DFT results

Q: What does PBE give for the CuAl₆(100) surface [No. 12] (slab thickness = 5.6 Å)?
A: The density of states within about 0.2 eV of the Fermi level is 0.510 states/eV per atom.